Formula & Case & Method & Remark & Result \\
\hline
clean (110) surface of tungsten & reaction C6H6N* + H2 → aniline + H* at a full inhibitor layer of aniline (bound by aniline → C6H6N* + ½ H2; 2.0 per nm²), 1.48 nm² supercell & RPBE//r²SCAN+rVV10 & r2SCAN+rVV10 missed its lab check on layers' densities and losses & reaction energy before product desorption, relative to the separated reactants -0.68 eV; reaction energy from the separated reactants to the separated products -0.15 eV; ΔE_rxn (separated reactants → separated products, surface annealed) -0.23 eV; byproduct desorption energy, E_des 0.53 eV \\
*CF3 → *CF2 + *F over Ir(211) & - & r²SCAN+rVV10//rev-vdW-DF2 & not checked against measurements & energy change of the surface reaction, each species adsorbed on its own -0.83 eV \\
*CH3CH2C → *CH3CHC + *H over Ru(10-11) & - & rev-vdW-DF2 & not checked against measurements & energy change of the surface reaction, each species adsorbed on its own -0.02 eV \\
*AlClI3 → *AlI3 + *Cl on the Al/Co-terminated CoAl(110) facet & - & RPBE//rev-vdW-DF2 & this method puts whole depositions too far uphill; an adsorbate has partly split & energy change of the surface reaction, each species adsorbed on its own -0.89 eV \\
SiF3CH3(ads) → SiF2CH3(ads) + F(ads) on Si-terminated NbSi2(10-12) & - & rev-vdW-DF2 & not checked against measurements & energy change of the surface reaction, each species adsorbed on its own -0.05 eV \\
dehydrated amorphous SiO2 with 1.4 free OH groups per nm² and strained, exposed Si atoms & reaction HfCl4 → HfCl3* + Cl* at a full inhibitor layer of butanethiol (bound by BuSH → C4H9S* + H*; 0.7 per nm²), 1.45 nm² supercell & ωB97M-V//r²SCAN+rVV10 & not checked against measurements; one patch of a glass that a learned potential made; the slab has a lower form & reaction energy before product desorption, relative to the separated reactants -1.23 eV \\
OSG (SiCOH) with one methyl group per three Si atoms (modeled as Si30C10O55H30) & reaction Si-CH3 + HF → Si-F + CH4 of one molecule with one Si-CH3 bond, one representative site, d(Si–C) = 1.84 Å, attacked Si bound to 3 O + 1 C, leaving C to 3 H + 1 Si, ∠Si–C–X = 111°, 111°, 111° & r²SCAN on r²SCAN+rVV10 geometries & the same calculation in r2SCAN+rVV10 missed its lab check on reaction energies; the glass is a bond-switching model & ΔE_rxn (vs. free molecule + empty glass, by-product removed to the gas phase, negative = favourable) -1.61 eV \\
*AlCl2 + *CuI → *AlCl2I + *Cu on Al-terminated θ-phase CuAl2(001) & - & r²SCAN+rVV10//rev-vdW-DF2 & this method puts whole depositions too far uphill; the surface itself rearranges & energy change of the surface reaction, each species adsorbed on its own 0.14 eV \\
*Ti(NH2)I4 → *Ti(NH)I4 + *H on the N/Ti-terminated TiN(100) facet & - & rev-vdW-DF2 & this method puts whole depositions too far uphill & energy change of the surface reaction, each species adsorbed on its own 0.75 eV \\
Cu2O(100) with 5.6 bridging OH per nm² (a model of copper's native oxide) & reaction HfCp2Cl2 → Hf(C5H5)2Cl* + Cl* (HfCp2Cl2 = dichlorobis(cyclopentadienyl)hafnium), 1.43 nm² cell & r²SCAN+rVV10 & not checked against measurements & reaction energy with the products still adsorbed and the surface annealed, referenced to the separated reactants -1.17 eV \\
the reaction CH3NH2* → CH3NH* + H* on Cu(111) & - & r²SCAN+rVV10//rev-vdW-DF2 & not checked against measurements & energy change of the surface reaction, each species adsorbed on its own 0.46 eV \\
PSG with a cation fraction P/(P + Si) of 1/9 (model Si32P4O74) & reaction P-O + H2 → P-H + H-O of one molecule with one P-O bond, single reaction site chosen for low E_product, 1.58 Å bond, first shell of attacked P: 4 O, of leaving O: 1 P and 1 Si, θ(P–O–Si) = 147° & PBE0-D3(BJ) on r²SCAN+rVV10 geometries & the same calculation in r2SCAN+rVV10 missed its lab check on reaction energies; the glass is a bond-switching model & reaction energy relative to the gas-phase molecule and the pristine glass (negative = exothermic) -0.23 eV \\
CNH(ads) → CN(ads) + H(ads) on Si-terminated TaSi2(10-12) & - & optB88-vdW//rev-vdW-DF2 & not checked against measurements; the surface itself rearranges & energy change of the surface reaction, each species adsorbed on its own 0.22 eV \\
Si36O75H6 model of amorphous SiO2 with a 1:6 OH-to-Si ratio & reaction Si-O + H2O → Si-OH + H-O of one molecule with one Si-O bond, site selected as typical, Si–O distance 1.61 Å, first shell of 4 O for the attacked Si and 2 Si for the leaving O, Si–O–Si = 171° & PBE0-D3(BJ) on r²SCAN+rVV10 geometries & the same calculation in r2SCAN+rVV10 missed its lab check on reaction energies; the glass is a bond-switching model & reaction energy relative to the gas-phase molecule and the pristine glass (negative = exothermic) -0.09 eV \\
non-crystalline HfO2 with 6.7 surface OH groups per square nanometer & reaction O-[C4H12NSi]* + HfCp2Me2 → O-Hf(C5H5)2Me* + [C4H12NSi]Me (HfCp2Me2 = bis(cyclopentadienyl)dimethylhafnium) at a full inhibitor layer of bis(dimethylamino)dimethylsilane (bound by SiMe2(NMe2)2 + H* → SiC4H12N* + C2H7N; 1.7 per nm²), 1.19 nm² supercell & ωB97M-V//r²SCAN+rVV10 & not checked against measurements; one patch of a glass that a learned potential made & reaction energy before product desorption, relative to the separated reactants -1.01 eV; reaction energy from the separated reactants to the separated products 0.20 eV \\
the reaction Ta(CH3)3Cl2* → Ta(CH3)3Cl* + Cl* on Al-terminated Al3Ta(110) & - & RPBE//rev-vdW-DF2 & this method puts whole depositions too far uphill; an adsorbed state has a lower form, perhaps behind a barrier & energy change of the surface reaction, each species adsorbed on its own -1.04 eV \\